Calculated properties

r2SCAN+rVV10 with HSE06 band edges gives tetragonal YSi2 (001) on top of rhombohedral RbTmO2 (0001) (remark: this method failed a lab check: a barrier's change between two metals on one substrate; 4f levels left out) an electron barrier of 4.37 eV and a hole barrier of 0.744 eV.
DFT-r2SCAN predicts that Ba2CuO2Se in P4/mmm has a work of adhesion to Pd(001) by r2SCAN of 1.96 J/m².
r2SCAN with HSE06 band edges gives the Bi/BeTe (110) interface (remark: this method failed a lab check: a barrier's change between two contacts on one III–V crystal; this method failed a lab check: a barrier's change between two nitrides or other such compounds on Si or Ge) an electron barrier of 1.35 eV and a hole barrier of 1.06 eV.
DFT-r2SCAN gives tetragonal YRh2Si2 in I4/mmm an energy of formation of -1.2 eV/atom.
r2SCAN+rVV10 with HSE06 band edges gives orthorhombic RuSb2 (110) with a cubic Ge (110) overlayer a valence offset (film less substrate) of 0.653 eV and a conduction offset (film less substrate) of 0.803 eV.
r2SCAN+rVV10 with HSE06 band edges gives P63mc CdSe(10-10) on Fm-3m GeTe(111) a valence offset (film less substrate) of -1.68 eV and a conduction offset (film less substrate) of -0.502 eV.
r2SCAN+rVV10 with HSE06 band edges gives Fm-3m HoTe(100) on F-43m ZnTe(100) (remark: this method failed a lab check: a barrier's change between two metals on one substrate; 4f levels left out) an electron barrier of 0.630 eV and a hole barrier of 1.40 eV.
r2SCAN+rVV10 with HSE06 band edges gives P4/mmm TiAl(110) on F-43m VFeSb(100) (remark: this method failed a lab check: a barrier's change between two metals on one substrate) an electron barrier of 0.608 eV and a hole barrier of 0.837 eV.